GGA-PBE gives AlAgCo2 in P-6m2 a magnetic moment of 0.5 μB per atom.